DFT results

Crystal  Symmetry  System  Method  Remark  Result
Sb7Br3  C2/m, #12  under 3 GPa pressure  DFT (PBEsol)  -  DOS at the Fermi level 0.517 states/eV per atom
Ru2O3  C2/c, #15  -  revPBE  -  DOS at the Fermi level 0.269 states/eV per atom
CaCu5  F-43m  -  DFT (PBEsol)  doubtful: the k-mesh, or the interpolation on it, may be too coarse  DOS at the Fermi level 0.572 states/eV per atom
alpha-Sn  -  -  LAK  -  DOS at the Fermi level 0.018 states/eV per atom
TaGaB4  Pmmm  -  r2SCAN+SOC  -  DOS at the Fermi level 0.199 states/eV per atom
Sn2ZrTe3S2Se  P3m1, #156  -  PBE+D3(BJ)  -  DOS at the Fermi level 0.272 states/eV per atom
cubic perovskite SrNbO3  Pm-3m  -2.4% biaxial strain in the (001) plane  AM05  doubtful: the k-mesh, or the interpolation on it, may be too coarse  DOS at the Fermi level 0.236 states/eV per atom
HfWAl  P-6m2, #187  -  DFT (PBE)  -  DOS at the Fermi level 0.425 states/eV per atom; average v_F 5.949 10⁵ m/s
FeB-type HfSi  Pnma  -  optB88-vdW  -  DOS at the Fermi level 0.197 states/eV per atom
Zr3C  R-3c  -  DFT (r2SCAN)  -  DOS at the Fermi level 0.799 states/eV per atom
Li2PdIn  F-43m, #216  under uniaxial strain of -1% in the [111] direction  DFT (PBE)  -  DOS at the Fermi level 0.381 states/eV per atom; average v_F 8.718 10⁵ m/s; energy relative to the unstrained structure 0.503 meV/atom; stress along the uniaxial loading direction (positive for tension) -0.927 GPa
TiNbS4  Cmmm, #65  -  DFT (PBE)  -  DOS at the Fermi level 0.526 states/eV per atom
HfN  Fm-3m, #225  fixed TiN cell  DFT (PBE)  -  DOS at the Fermi level 0.244 states/eV per atom; average v_F 13.04 10⁵ m/s
WMoN2  P3m1  -  LAK  -  DOS at the Fermi level 0.306 states/eV per atom
MnWSb2  P-3m1  at 3 GPa  DFT (PBEsol)  doubtful: the k-mesh, or the interpolation on it, may be too coarse  DOS at the Fermi level 0.781 states/eV per atom; average v_F 3.068 10⁵ m/s; spin polarization near E_F -45.18 %
VMn7C2  P4/mmm, #123  -  DFT (LDA)  doubtful  DOS at the Fermi level 0.870 states/eV per atom; maximum spin magnetic moment on a single atom 2.355 μB; spin polarization near E_F 22.40 %
WVSe4  Cmmm, #65  -  DFT (PBE)  -  DOS at the Fermi level 0.904 states/eV per atom; spin polarization near E_F 15.50 %
Ba2HfNbO6  P4/mmm, #123  -  DFT (PBEsol)  -  DOS at the Fermi level 0.235 states/eV per atom
NaAu2  Fd-3m, #227  (001) biaxial strain, ε = -0.5%  DFT (LDA)  -  DOS at the Fermi level 0.221 states/eV per atom; energy relative to the unstrained structure 0.375 meV/atom; mean in-plane stress (negative in compression) -0.587 GPa
CoAg  Cmmm, #65  -  DFT (PBE)  -  DOS at the Fermi level 1.101 states/eV per atom; average v_F 3.153 10⁵ m/s; spin polarization near E_F -75.50 %; maximum spin magnetic moment on a single atom 1.915 μB
hcp Al  -  -  DFT (PBE)  -  DOS at the Fermi level 0.423 states/eV per atom; E − E_fcc 33.16 meV/atom
InAlSbAs  R3m, #160  fixed InGaSbAs cell  revPBE  -  DOS at the Fermi level 0.027 states/eV per atom
Mn2GaAl  Pmmm, #47  -  DFT (PBEsol)  -  DOS at the Fermi level 0.521 states/eV per atom; average v_F 4.172 10⁵ m/s; spin polarization near E_F -36.50 %; maximum spin magnetic moment on a single atom 2.444 μB
Mn  Im-3m, #229  -  DFT (PBEsol)  -  DOS at the Fermi level 2.115 states/eV per atom; average v_F 3.275 10⁵ m/s
YSc2N3  P-3m1, #164  -  DFT (PBE)  -  DOS at the Fermi level 0.013 states/eV per atom
Zn2SbI  P-6m2  -  revPBE  -  DOS at the Fermi level 0.311 states/eV per atom; average v_F 5.967 10⁵ m/s
Y2MnIrPb2  P-4m2, #115  -  DFT (PBEsol)  -  DOS at the Fermi level 1.048 states/eV per atom; spin polarization near E_F 30.09 %; maximum spin magnetic moment on a single atom 3.447 μB
PtAg2Ir3  P4mm, #99  -  DFT (LDA)  -  DOS at the Fermi level 0.743 states/eV per atom
AgCuAl2  P2/m, #10  (001) biaxial strain, ε = -1.2%  rev-vdW-DF2  -  DOS at the Fermi level 0.322 states/eV per atom; average v_F 9.224 10⁵ m/s; energy relative to the unstrained structure 1.787 meV/atom; mean in-plane stress (negative in compression) -1.480 GPa
theta-TaN  -  -  DFT (PBEsol)  -  DOS at the Fermi level 0.033 states/eV per atom; energy relative to the P-62m phase 3.39 meV/atom
CsSrGa4H4  P2/m  -  DFT (r2SCAN)  -  DOS at the Fermi level 0.132 states/eV per atom
δ′-NbN  P63/mmc  -  DFT (PBE)  -  DOS at the Fermi level 0.198 states/eV per atom; average v_F 4.570 10⁵ m/s